Computed values

Crystal, System, Method, Remark, (+1/0) charge transition level above the VBM of GaN [eV]
C replacing Ga near the interface of Si₃N₄ on the polar GaN surfaces, "5.7 Å deep in GaN, interface 1, Ga-face (0001) GaN/Si₃N₄", HSE06, one site in one model; this method missed its lab check, 3.21